Simulation summary

In2SeS, sheet by PET-OMat-S (machine-learned potential) → lowest optical phonon at the zone centre (negative if imaginary) 33.04 cm⁻¹
Sc6AlN7 (C2/m, monoclinic) by SevenNet-l3i5 (machine-learned potential) → lowest optical phonon at the zone centre (negative if imaginary) -133.6 cm⁻¹
Mn2Fe3 (Fmmm, orthorhombic) by MEAM (force field) → lowest optical phonon at the zone centre (negative if imaginary) 59.21 cm⁻¹
In5ScN6 (Pmm2, orthorhombic) by GFN1-xTB (tight binding) → lowest optical phonon at the zone centre (negative if imaginary) 32.02 cm⁻¹